DFT results

At the HSE06 on r2SCAN geometries level, Ga substituting for Al at an intrinsic stacking fault (ISF) on (111) in aluminum arsenide (F-43m, No. 216) (q = 0) (remark: not checked against measurements) shows a segregation energy (on the site nearest the fault plane, negative if bound) of 0.008 eV and a segregation energy (on the lowest site near the fault, negative if bound) of 0.001 eV. At the RPBE on r2SCAN geometries level, Nb substituting for Ni at the (112) antiphase boundary in nickel monoaluminide (Pm-3m, No. 221) (displacement vector 1/2[11-1]) (remark: not checked against measurements; may be too low, as whole planes slid) shows a segregation energy (on the site nearest the fault plane, negative if bound) of -1.039 eV. According to RPBE on r2SCAN geometries, V substituting for Ru at an intrinsic stacking fault (ISF) on (111) in ruthenium (Fm-3m, No. 225) (remark: not checked against measurements) has a segregation energy (on the site nearest the fault plane, negative if bound) of -0.037 eV. According to HSE06 on r2SCAN geometries, Al substituting for Ga at an extrinsic stacking fault (ESF) on (0001) in gallium nitride (P63mc, No. 186) (q = 0) (remark: not checked against measurements) has a segregation energy (on the site nearest the fault plane, negative if bound) of 0.019 eV and a segregation energy (on the lowest site near the fault, negative if bound) of 0.002 eV. At the r2SCAN level, O interstitial at the (111) coherent twin boundary in copper (Fm-3m, No. 225) (remark: not checked against measurements) shows a segregation energy (on the lowest site in the fault, negative if bound) of -0.148 eV. According to PBEsol on r2SCAN geometries, O substituting for N at the unstable stacking fault for 1/2[1-10] slip on (110) in titanium nitride (Fm-3m, No. 225) (remark: not checked against measurements) has a segregation energy (on the site nearest the fault plane, negative if bound) of -0.442 eV. According to r2SCAN, Al substituting for Ag at the unstable stacking fault for 1/6[11-2] slip on (111) in silver (Fm-3m, No. 225) (remark: not checked against measurements) has a segregation energy (on the site nearest the fault plane, negative if bound) of 0.006 eV, a segregation energy (on the lowest site near the fault, negative if bound) of 0.005 eV and a change in the fault energy per 1% of sites (estimated for a dilute random solution) of 0.5 mJ/m². According to r2SCAN, Ge substituting for Sb at an intrinsic stacking fault (ISF) on (111) in gallium antimonide (F-43m, No. 216) (q = -1) (remark: not checked against measurements) has a segregation energy (on the site nearest the fault plane, negative if bound, from the side of the polar fault on which the guest's energy is lower) of 0.063 eV and a segregation energy (on the lowest site near the fault, negative if bound, from the side of the polar fault on which the guest's energy is lower) of 0.036 eV. According to r2SCAN+rVV10 on rescaled rev-vdW-DF2 geometries, Hf_Co in CoSi(100) (Co/Si-terminated, site depth 3.0 Å) (remark: the same calculation in rev-vdW-DF2 missed its lab check on pure metals; the slab may have a lower magnetic state) has a segregation energy (from the like site 4.3 Å deep, negative if this site is favored) of -1.19 eV. At the r2SCAN level, Nb replacing Rh at the coherent twin interface with (111) twin plane in rhodium (Fm-3m, No. 225) (remark: not checked against measurements) shows a segregation energy (on the site nearest the fault plane, negative if bound) of -0.055 eV and a segregation energy (on the lowest site near the fault, negative if bound) of -0.130 eV. According to r2SCAN, W substituting for Au at the unstable stacking fault for 1/6[11-2] slip on (111) in gold (Fm-3m, No. 225) (remark: not checked against measurements) has a segregation energy (on the site nearest the fault plane, negative if bound) of 0.141 eV, a segregation energy (on the lowest site near the fault, negative if bound) of 0.011 eV and a change in the fault energy per 1% of sites (estimated for a dilute random solution) of 7.4 mJ/m². According to PBEsol on r2SCAN geometries, Al replacing Nb at the coherent twin interface with (112) twin plane in niobium (Im-3m, No. 229) (laterally displaced from the ideal structure) (remark: not checked against measurements; the reference site may not be converged) has a segregation energy (on the site nearest the fault plane, negative if bound) of -0.093 eV. According to r2SCAN, As replacing C at the coherent twin interface with (111) twin plane in carbon (Fd-3m, No. 227) (q = 0, including its carrier, as in heavily doped material) (remark: not checked against measurements) has a segregation energy (on the site nearest the fault plane, negative if bound) of -0.149 eV. At the r2SCAN (VASP) level, Ir substituting for Al at an intrinsic stacking fault (ISF) on (111) in aluminum (Fm-3m, No. 225) (remark: not checked against measurements; a relaxation didn't converge; the reference site may not be converged) shows a segregation energy (on the site nearest the fault plane, negative if bound) of 0.088 eV and a segregation energy (on the lowest site near the fault, negative if bound) of -0.075 eV. According to PBEsol on r2SCAN geometries, La on Pt's site at the intrinsic stacking fault on (111) in Pt (Fm-3m) (remark: not checked against measurements) has a segregation energy (on the site nearest the fault plane, negative if bound) of -0.448 eV. According to r2SCAN, Sc replacing Zn at the coherent twin interface with (111) twin plane in zinc telluride (F-43m, No. 216) (rotation twin, q = +1) (remark: not checked against measurements) has a segregation energy (on the site nearest the fault plane, negative if bound, from the side of the polar fault on which the guest's energy is lower) of -0.026 eV and a segregation energy (on the lowest site near the fault, negative if bound, from the side of the polar fault on which the guest's energy is lower) of -0.030 eV. At the r2SCAN level, Mg substituting for Al at the I2 intrinsic stacking fault on (0001) in aluminum nitride (P63mc, No. 186) (q = -1) (remark: not checked against measurements) shows a segregation energy (on the site nearest the fault plane, negative if bound, from the side of the polar fault on which the guest's energy is lower) of 0.285 eV and a segregation energy (on the lowest site near the fault, negative if bound, from the side of the polar fault on which the guest's energy is lower) of 0.087 eV. At the RPBE on rescaled rev-vdW-DF2 geometries level, the Ta_Si defect in the topmost plane of the Si-terminated (011) surface of IrSi (cell edges b₀ < a₀ < c₀) (remark: the same calculation in rev-vdW-DF2 missed its lab check on pure metals; reference state: a whole plane shifted sideways, so it may depend on the slab's size) shows a segregation energy (from the like site 4.5 Å deep, negative if this site is favored) of 0.48 eV. According to RPBE on rescaled rev-vdW-DF2 geometries, Sb_Ni in NiSi(111) (Ni/Si-terminated, site depth 0.5 Å) (cell edges b₀ < a₀ < c₀) (remark: the same calculation in rev-vdW-DF2 missed its lab check on pure metals; a host atom moved far off its site; metastable, as the impurity lies lower away from the site; reference state: metastable, as a structure with a displaced host atom lies over 1 eV lower) has a segregation energy (from the like site 4.0 Å deep, negative if this site is favored) of -3.26 eV. According to RPBE on r2SCAN geometries, Mg on Rh's site at the antiphase boundary on (110) in RhAl (Pm-3m) (with a shift of 1/2[1-11], after sliding sideways from the ideal structure) (remark: not checked against measurements) has a segregation energy (on the site nearest the fault plane, negative if bound) of -1.105 eV. At the PBEsol on r2SCAN geometries level, B replacing C at the coherent twin interface with (111) twin plane in silicon carbide (F-43m, No. 216) (rotation twin, q = -1) (remark: not checked against measurements) shows a segregation energy (on the site nearest the fault plane, negative if bound, from the side of the polar fault on which the guest's energy is lower) of 0.094 eV and a segregation energy (on the lowest site near the fault, negative if bound, from the side of the polar fault on which the guest's energy is lower) of -0.034 eV. According to RPBE on r2SCAN geometries, Mn replacing Ta at the coherent twin interface with (112) twin plane in tantalum (Im-3m, No. 229) (laterally displaced from the ideal structure) (remark: not checked against measurements; the reference site may not be converged; this method finds another magnetic state) has a segregation energy (on the site nearest the fault plane, negative if bound) of 0.023 eV. At the HSE06 on r2SCAN geometries level, N substituting for O at the I2 intrinsic stacking fault on (0001) in zinc oxide (P63mc, No. 186) (q = -1) (remark: not checked against measurements) shows a segregation energy (on the site nearest the fault plane, negative if bound, from the side of the polar fault on which the guest's energy is lower) of 0.061 eV and a segregation energy (on the lowest site near the fault, negative if bound, from the side of the polar fault on which the guest's energy is lower) of -0.017 eV. At the PBEsol on r2SCAN geometries level, Al substituting for Ru at the (110) antiphase boundary in ruthenium aluminide (Pm-3m, No. 221) (shift vector 1/2[1-11], laterally offset from the ideal fault structure) (remark: not checked against measurements; the reference site may not be converged) shows a segregation energy (on the site nearest the fault plane, negative if bound) of 0.008 eV and a segregation energy (on the lowest site near the fault, negative if bound) of -0.025 eV. According to r2SCAN, Ge_Si at the (110) stacking fault in molybdenum disilicide (I4/mmm, No. 139) (displacement vector 1/4[1-11]) (remark: not checked against measurements) has a segregation energy (on the site nearest the fault plane, negative if bound) of 0.058 eV and a segregation energy (on the lowest site near the fault, negative if bound) of -0.002 eV. At the PBEsol on r2SCAN geometries level, Cu replacing Cd at the coherent twin interface with (111) twin plane in cadmium telluride (F-43m, No. 216) (rotation twin, q = -1) (remark: not checked against measurements) shows a segregation energy (on the site nearest the fault plane, negative if bound, from the side of the polar fault on which the guest's energy is lower) of 0.023 eV and a segregation energy (on the lowest site near the fault, negative if bound, from the side of the polar fault on which the guest's energy is lower) of 0.001 eV. At the BEEF-vdW on rescaled rev-vdW-DF2 geometries level, one indium atom substituting for nickel in the uppermost plane of the nickel-terminated (100) face of delta-Ni2Si (unit cell with b < a < c, In leaves the site during geometry optimization) (remark: the same calculation in rev-vdW-DF2 missed its lab check on pure metals) shows a segregation energy (from the like site 4.4 Å deep, negative if this site is favored) of -2.93 eV. According to rev-vdW-DF2, Al in place of one Ti atom 0.2 Å below the Si/Ti-terminated Ti5Si3(0001) surface (remark: this method missed its lab check on pure metals; reference state: run without spin, though it may be magnetic) has a segregation energy (from the like site 5.1 Å deep, negative if this site is favored) of -1.15 eV. At the r2SCAN level, Ni_W at the (110) stacking fault in tungsten disilicide (I4/mmm, No. 139) (displacement vector 1/4[1-11]) (remark: not checked against measurements) shows a segregation energy (on the site nearest the fault plane, negative if bound) of 0.401 eV and a segregation energy (on the lowest site near the fault, negative if bound) of -0.384 eV. At the PBEsol on rescaled r2SCAN geometries (VASP) level, Ca substituting for Ga at the (110) antiphase boundary in gallium arsenide (F-43m, No. 216) (with an in-plane translation away from the ideal structure, q = -1) (remark: not checked against measurements; the reference site may not be converged) shows a segregation energy (on the site nearest the fault plane, negative if bound) of 0.764 eV and a segregation energy (on the lowest site near the fault, negative if bound) of -0.241 eV. According to HSE06 on r2SCAN geometries, Te_N at the (0001) I1 stacking fault in indium nitride (P63mc, No. 186) (q = +1) (remark: not checked against measurements) has a segregation energy (on the site nearest the fault plane, negative if bound, from the side of the polar fault on which the guest's energy is lower) of -0.046 eV and a segregation energy (on the lowest site near the fault, negative if bound, from the side of the polar fault on which the guest's energy is lower) of -0.070 eV. According to HSE06 on r2SCAN geometries (VASP), substitutional In on the Si site at the I3 (T2) (0001) stacking fault in silicon (P63/mmc, No. 194) (q = -1) (remark: not checked against measurements) has a segregation energy (on the site nearest the fault plane, negative if bound) of 0.025 eV.